First-principles data

* AcNiGa3 (I4mm): r2SCAN+DMFT at 600 K with a fixed double counting, paramagnetic band gap of the paramagnetic state from DMFT 0.0 eV, DFT+DMFT mass enhancement factor 1.10, Sommerfeld parameter γ per f.u. in dynamical mean-field theory (DMFT) 5.5 mJ/(mol K²), maximum DMFT instantaneous local moment √⟨m_z²⟩ 0.99 Bohr magnetons, largest long-time local moment (z component, paramagnetic DMFT) 0.00 Bohr magnetons
* L10 MnIr: r2SCAN+DMFT at 600 K with a fixed double counting, paramagnetic band gap of the paramagnetic state from DMFT 0.0 eV, maximum DMFT instantaneous local moment √⟨m_z²⟩ 2.92 Bohr magnetons, largest long-time local moment (z component, paramagnetic DMFT) 2.34 Bohr magnetons
* monoclinic Ni-Pt compound Ni5Pt2 (C2/m): r2SCAN+DMFT at 600 K with a fixed double counting, paramagnetic band gap of the paramagnetic state from DMFT 0.0 eV
* MnCu4In (P63mc): r2SCAN+DMFT at 600 K with a fixed double counting, paramagnetic band gap of the paramagnetic state from DMFT 0.0 eV, maximum DMFT instantaneous local moment √⟨m_z²⟩ 3.82 Bohr magnetons, largest long-time local moment (z component, paramagnetic DMFT) 3.71 Bohr magnetons
* orthorhombic Y-Ni-Cu compound Y3Ni2Cu9 (Immm): PBEsol+DMFT at 600 K with a fixed double counting, paramagnetic band gap of the paramagnetic state from DMFT 0.0 eV, DFT+DMFT mass enhancement factor 1.09, Sommerfeld parameter γ per f.u. in dynamical mean-field theory (DMFT) 16.0 mJ/(mol K²), maximum DMFT instantaneous local moment √⟨m_z²⟩ 0.96 Bohr magnetons, largest long-time local moment (z component, paramagnetic DMFT) 0.05 Bohr magnetons
* tetragonal Ti-Nb-Zn compound Ti2NbZn (P4/mmm), double counting: fixed, bands: pbesol, kelvin: 600: PBEsol+DMFT at 600 K with a fixed double counting, paramagnetic band gap of the paramagnetic state from DMFT 0.0 eV, DFT+DMFT mass enhancement factor 1.16, Sommerfeld parameter γ per f.u. in dynamical mean-field theory (DMFT) 16.5 mJ/(mol K²), largest long-time local moment (z component, paramagnetic DMFT) 0.19 Bohr magnetons, maximum DMFT instantaneous local moment √⟨m_z²⟩ 1.76 Bohr magnetons
* rhombohedral Mn-Co compound Mn4Co3 (R-3): PBEsol+DMFT at 600 K with a fixed double counting, paramagnetic band gap of the paramagnetic state from DMFT 0.0 eV, maximum DMFT instantaneous local moment √⟨m_z²⟩ 3.49 Bohr magnetons, largest long-time local moment (z component, paramagnetic DMFT) 3.27 Bohr magnetons
* tau-manganese aluminum (P4/mmm): r2SCAN+DMFT at 600 K with a fixed double counting, paramagnetic band gap of the paramagnetic state from DMFT 0.0 eV, maximum DMFT instantaneous local moment √⟨m_z²⟩ 2.82 Bohr magnetons, largest long-time local moment (z component, paramagnetic DMFT) 2.35 Bohr magnetons
* VNiSi (Pnma): PBEsol+DMFT at 600 K with a fixed double counting, paramagnetic band gap of the paramagnetic state from DMFT 0.0 eV, DFT+DMFT mass enhancement factor 1.45, Sommerfeld parameter γ per f.u. in dynamical mean-field theory (DMFT) 8.7 mJ/(mol K²), maximum DMFT instantaneous local moment √⟨m_z²⟩ 1.98 Bohr magnetons, largest long-time local moment (z component, paramagnetic DMFT) 0.48 Bohr magnetons
* A15 Mo3Si (Pm-3n): r2SCAN+DMFT at 600 K with a fixed double counting, paramagnetic band gap of the paramagnetic state from DMFT 0.0 eV, DFT+DMFT mass enhancement factor 1.09, instantaneous local moment from dynamical mean-field theory 1.728 Bohr magnetons, local magnetic moment at long times in dynamical mean-field theory 0.00 Bohr magnetons; vs lab value: band gap 0 eV (a metal, no gap)
* hexagonal Y-Os-Ga compound Y2OsGa3 (P63/mmc), double counting: fixed, bands: pbesol, kelvin: 600: PBEsol+DMFT at 600 K with a fixed double counting, paramagnetic band gap of the paramagnetic state from DMFT 0.0 eV, DFT+DMFT mass enhancement factor 1.03, Sommerfeld parameter γ per f.u. in dynamical mean-field theory (DMFT) 6.4 mJ/(mol K²), largest long-time local moment (z component, paramagnetic DMFT) 0.07 Bohr magnetons, maximum DMFT instantaneous local moment √⟨m_z²⟩ 1.52 Bohr magnetons
* orthorhombic Mn-Pd compound MnPd2 (Pnma), double counting: fixed, kelvin: 600: r2SCAN+DMFT at 600 K with a fixed double counting, paramagnetic band gap of the paramagnetic state from DMFT 0.0 eV, largest long-time local moment (z component, paramagnetic DMFT) 4.09 Bohr magnetons, maximum DMFT instantaneous local moment √⟨m_z²⟩ 4.17 Bohr magnetons
* monoclinic Y-Co compound Y13Co2 (C2/m), double counting: fixed, bands: r2scan, kelvin: 600: r2SCAN+DMFT at 600 K with a fixed double counting, paramagnetic band gap of the paramagnetic state from DMFT 0.0 eV, DFT+DMFT mass enhancement factor 1.04, Sommerfeld parameter γ per f.u. in dynamical mean-field theory (DMFT) 53.2 mJ/(mol K²), largest long-time local moment (z component, paramagnetic DMFT) 0.20 Bohr magnetons, maximum DMFT instantaneous local moment √⟨m_z²⟩ 1.41 Bohr magnetons
* monoclinic barium rhodium germanide Ba2RhGe (P21/m), double counting: fixed, bands: pbesol, kelvin: 600: PBEsol+DMFT at 600 K with a fixed double counting, paramagnetic band gap of the paramagnetic state from DMFT 0.0 eV, DFT+DMFT mass enhancement factor 1.06, Sommerfeld parameter γ per f.u. in dynamical mean-field theory (DMFT) 6.0 mJ/(mol K²), local magnetic moment at long times in dynamical mean-field theory 0.10 Bohr magnetons, instantaneous local moment from dynamical mean-field theory 1.042 Bohr magnetons
* cubic perovskite BaMoO3 (Pm-3m), j: 0.1, double counting: following, bands: pbesol, kelvin: 600: PBEsol+DMFT at 600 K with J = 0.1 eV, paramagnetic band gap of the paramagnetic state from DMFT 0.0 eV, DFT+DMFT mass enhancement factor 1.31, Sommerfeld parameter γ per f.u. in dynamical mean-field theory (DMFT) 7.1 mJ/(mol K²), largest long-time local moment (z component, paramagnetic DMFT) 0.24 Bohr magnetons, maximum DMFT instantaneous local moment √⟨m_z²⟩ 1.57 Bohr magnetons
* orthorhombic V-Al-Sn compound V4AlSn (Cmmm): r2SCAN+DMFT at 600 K with a fixed double counting, paramagnetic band gap of the paramagnetic state from DMFT 0.0 eV, DFT+DMFT mass enhancement factor 1.29, Sommerfeld parameter γ per f.u. in dynamical mean-field theory (DMFT) 12.2 mJ/(mol K²), maximum DMFT instantaneous local moment √⟨m_z²⟩ 1.88 Bohr magnetons, largest long-time local moment (z component, paramagnetic DMFT) 0.20 Bohr magnetons
* cubic Mn-Al compound Mn2Al3 (P4132): PBEsol+DMFT at 600 K with a fixed double counting, paramagnetic band gap of the paramagnetic state from DMFT 0.0 eV, DFT+DMFT mass enhancement factor 1.94, Sommerfeld parameter γ per f.u. in dynamical mean-field theory (DMFT) 11.8 mJ/(mol K²), maximum DMFT instantaneous local moment √⟨m_z²⟩ 2.28 Bohr magnetons, local magnetic moment at long times in dynamical mean-field theory 1.00 Bohr magnetons; vs lab value: Mn2Al3 (phase not stated): band gap 0 eV (metallic, no gap)
* FeGaAl (I4mm), double counting: fixed, bands: r2scan, kelvin: 600: r2SCAN+DMFT at 600 K with a fixed double counting, paramagnetic band gap of the paramagnetic state from DMFT 0.0 eV, largest long-time local moment (z component, paramagnetic DMFT) 0.10 Bohr magnetons, maximum DMFT instantaneous local moment √⟨m_z²⟩ 1.66 Bohr magnetons
* tetragonal manganese iron boride Mn2FeB2 (P4/mbm): PBEsol+DMFT at 600 K with a fixed double counting, paramagnetic band gap of the paramagnetic state from DMFT 0.0 eV, DFT+DMFT mass enhancement factor 3.37, Sommerfeld parameter γ per f.u. in dynamical mean-field theory (DMFT) 86.4 mJ/(mol K²), maximum DMFT instantaneous local moment √⟨m_z²⟩ 2.32 Bohr magnetons, local magnetic moment at long times in dynamical mean-field theory 1.38 Bohr magnetons
* hexagonal scandium iron silicide Sc2Fe3Si (P63/mmc): PBEsol+DMFT at 600 K with a fixed double counting, paramagnetic band gap of the paramagnetic state from DMFT 0.0 eV, DFT+DMFT mass enhancement factor 2.67, Sommerfeld parameter γ per f.u. in dynamical mean-field theory (DMFT) 117.3 mJ/(mol K²), maximum DMFT instantaneous local moment √⟨m_z²⟩ 2.05 Bohr magnetons, largest long-time local moment (z component, paramagnetic DMFT) 1.12 Bohr magnetons
* monoclinic hafnium niobium carbide HfNb2C2 (C2/c): r2SCAN+DMFT at 600 K with a fixed double counting, paramagnetic band gap of the paramagnetic state from DMFT 0.0 eV, DFT+DMFT mass enhancement factor 1.06, Sommerfeld parameter γ per f.u. in dynamical mean-field theory (DMFT) 5.6 mJ/(mol K²), instantaneous local moment from dynamical mean-field theory 1.678 Bohr magnetons
* cubic manganese gallium carbide Mn3GaC (Pm-3m): r2SCAN+DMFT at 600 K with a fixed double counting, paramagnetic band gap of the paramagnetic state from DMFT 0.0 eV, maximum DMFT instantaneous local moment √⟨m_z²⟩ 2.78 Bohr magnetons
* orthorhombic lanthanum nickel germanide La4Ni3Ge (Amm2), double counting: fixed, bands: r2scan, kelvin: 600: r2SCAN+DMFT at 600 K with a fixed double counting, paramagnetic band gap of the paramagnetic state from DMFT 0.0 eV, DFT+DMFT mass enhancement factor 1.07, Sommerfeld parameter γ per f.u. in dynamical mean-field theory (DMFT) 19.6 mJ/(mol K²), largest long-time local moment (z component, paramagnetic DMFT) 0.04 Bohr magnetons, maximum DMFT instantaneous local moment √⟨m_z²⟩ 0.99 Bohr magnetons
* Er2CoAl3 (P63/mmc): r2SCAN+DMFT at 600 K with a fixed double counting, paramagnetic (remark: 4f levels left out) band gap of the paramagnetic state from DMFT 0.0 eV, DFT+DMFT mass enhancement factor 1.18